Computed values

| crystal | space group | system | method | remark | result |
|---|---|---|---|---|---|
| monoclinic HfO<sub>2</sub> | P2<sub>1</sub>/c, no. 14 | hafnium-site copper, total magnetic moment 2 μB for q = +1 and 1 μB for q = 0 | HISS | the same atoms are lower as another defect; the spin is unsure; the host itself traps this carrier about as well; this method missed its lab check | transition level above valence band (+1/0) 0.87 eV; transition level below conduction band (+1/0) 5.71 eV |
| AbA-BcB-CbC-BcB-stacked 4-layer MoS<sub>2</sub> | - | registry given bottom first, anions in caps | HSE06 on r2SCAN+rVV10 geometries | not checked against measurements | share of the conduction band minimum on layer 1 from the bottom 100 %; share of the conduction band minimum on layer 2 from the bottom 0.00 %; share of the conduction band minimum on layer 3 from the bottom 0.00 %; share of the conduction band minimum on layer 4 from the bottom 0.00 % |
| gas-phase reaction Li(OiPr) → LiH + Me2CO | - | - | ωB97M(2)//PBE0-D3(BJ) | not checked against measurements | reaction enthalpy at 298 K 192.0 kJ/mol |
| monoclinic ZrO2 | P21/c | vacancy of O next to interstitial H, charge +1, on the O site with 3 Zr at 2.05 to 2.16 Å | DFT-r2SCAN | the H fills the vacancy | Bader charge of Zr (one atom 2.1 Å from the defect's centre) 2.60 e; Bader charge of Zr (mean over 2 atoms 2.2 Å from the defect's centre) 2.62 e; Bader charge of O (one atom 2.4 Å from the defect's centre) -1.36 e; Bader charge of O (one atom 2.5 Å from the defect's centre) -1.30 e; Bader charge of O (mean over 2 atoms 2.7 Å from the defect's centre) -1.31 e; Bader charge of O (mean over 2 atoms 2.8 Å from the defect's centre) -1.30 e |
| Sc<sub>5</sub>Ge<sub>3</sub> | P6<sub>3</sub>/mcm, no. 193 | at the r2SCAN equilibrium geometry | DFT-PBEsol | - | product ρλ of resistivity and mean free path (constant mean free path, along a) 38.0 ×10⁻¹⁶ Ω m²; product ρλ of resistivity and mean free path (constant mean free path, along c) 28.8 ×10⁻¹⁶ Ω m²; product ρλ of resistivity and mean free path (constant mean free path, from the conductivity's mean over directions) 34.4 ×10⁻¹⁶ Ω m² |
| cleavage of chlorine from surface-bound Al(CH<sub>3</sub>)<sub>2</sub>ClF, with Al(CH<sub>3</sub>)<sub>2</sub>F and Cl both staying adsorbed, on Al<sub>3</sub>Ti(110) terminated by aluminum | - | - | rev-vdW-DF2 | - | Al-Cl distance in the transition state (breaking bond) 2.64 Å; magnitude of the transition state's imaginary frequency (rigid slab) 66 cm-1; net Bader charge on the adsorbate in the transition state -1.08 e; zero-point correction to the forward barrier -0.02 eV |
| amorphous InGaZnO_x (In/Ga/Zn molar ratio 5/1/3) | - | O atom (of a hydroxyl; neighbours Ga at 1.90 Å (which has 4 O), Zn at 1.99 Å (4 O); H at 0.966 Å; 0.97 Å from the defect) at interstitial H (charge +1; as a hydroxyl; nearest metals Ga at 2.4 Å, Zn at 2.5 Å, Zn at 2.6 Å, Zn at 3.1 Å and Ga at 3.2 Å), convolved with a 1 eV broadening function, energies calibrated on the observed peak of ZnO | LAK with a full core hole on r2SCAN geometries | such values missed their lab check; a learned potential made the glass; includes a lasting rearrangement of the glass | onset of the O K-edge absorption (where the cross-section reaches 0.25 Mb) 533.45 eV; centroid of the O K-edge absorption (over 528 to 548 eV) 539.33 eV; peak energy of the O K-edge absorption (1st of 3 peaks) 536.2 eV; peak energy of the O K-edge absorption (2nd of 3 peaks) 539.7 eV; peak energy of the O K-edge absorption (3rd of 3 peaks) 546.1 eV |
| amorphous In-Ga-Zn oxide (In:Ga:Zn = 2:1:1) | - | O atom (bonded to 2 In, 1 Ga and 1 Zn at 1.90 to 2.29 Å), defect-free, quenched sample 3 | LAK on r2SCAN geometries | such values missed their lab check; a learned potential made the glass | quadrupole coupling C_Q of ¹⁷O -2.85 MHz |
| cation-codoped polar orthorhombic HfO<sub>2</sub> containing Lu (6.25% of cation sites) and Nb (6.25% of cation sites) | - | zero stress, single Hf<sub>28</sub>Lu<sub>2</sub>Nb<sub>2</sub>O<sub>64</sub> SQS cell, homogeneous polarization switching with polar and spacer layers interchanged | DFT (LDA) | not checked against measurements | energy of the reversed state relative to the start, with the dopants left in place -0.9 meV per formula unit; spontaneous polarization (half the charge switched along c) 57.1 μC/cm² |
| Pt<sub>2</sub>B | P6<sub>3</sub>/mmc, no. 194 | at the r2SCAN equilibrium geometry | r2SCAN + SOC + Boltzmann transport with a constant relaxation time | the same calculation in r2SCAN missed its lab check on Hall coefficients for a constant mean free path; the lattice has imaginary phonons at 295 K in one or more functionals | ordinary weak-field Hall coefficient at 295 K (negative if electron-like) (field along a) 0.197 ×10⁻¹⁰ m³/C; ordinary weak-field Hall coefficient at 295 K (negative if electron-like) (field along c) 0.652 ×10⁻¹⁰ m³/C; ordinary weak-field Hall coefficient at 295 K (negative if electron-like) (averaged over directions) 0.349 ×10⁻¹⁰ m³/C |
| clean (10-10) surface of AlN following HCl adsorption to a coverage of 1.1 molecules/nm² | - | 0.93 nm² supercell | r2SCAN+rVV10 | - | highest occupied level of the slab's upper half (relative to vacuum) -6.23 eV; lowest unoccupied level of the slab's upper half (relative to vacuum) -2.90 eV |
| 4H-SiC | P6<sub>3</sub>mc, no. 186 | boron-vacancy pair (B<sub>C</sub>–V<sub>C</sub>), most stable configuration of each charge state | DFT-r2SCAN | not checked against measurements | transition level above valence band (0/-1) 1.73 eV; pressure coefficient of the transition level's height above the valence band (0/-1) -4 meV/GPa; pressure coefficient of the transition level's depth below the conduction band (0/-1) 7 meV/GPa |
| amorphous InGaZnO4 of low density (4.75 g/cm³) | - | O atom (bonded to 2 Ga and 1 Zn at 1.85 to 2.04 Å), defect-free, quenched sample 1 | DFT-r2SCAN | such values missed their lab check; a learned potential made the glass | quadrupole coupling C_Q of ¹⁷O 4.28 MHz; field-gradient asymmetry η 0.43 |
| gas-phase dissociative ionization e⁻ + GaEtCl → GaCl⁺ + C2H5 + 2 e⁻ | - | - | B2GP-PLYP-D3(BJ)//ωB97X-D3(BJ) | not checked against measurements | thermochemical threshold energy at 0 K 10.52 eV |
| F⁺ fragment ion production via e⁻ + XeF<sub>4</sub> → XeF<sub>3</sub> + F⁺ + 2e⁻ in the gas phase | - | - | PBE0-D3(BJ)//ωB97X-D3(BJ) | not checked against measurements | thermochemical threshold energy at 0 K 19.59 eV |
| (2×1) Ge(100) with one hydrogen atom chemisorbed on each atom of the surface dimers | - | etch step (*Ge)2(*GeH)GeF + HF(g) → (*Ge)2GeF2 + *GeH2 (HF breaking the Ge-Ge dimer bond), cell area 1.28 nm² | r2SCAN+rVV10 | - | change in the cell's outward dipole (at the transition state, from the surface before the step) 0.05 e Å; Hirshfeld charge of the reacting F atom (at the transition state) -0.13 e; Hirshfeld charge of the reacting H atom (at the transition state) 0.10 e; change in the cell's outward dipole (with the products adsorbed, from the surface before the step) -0.03 e Å |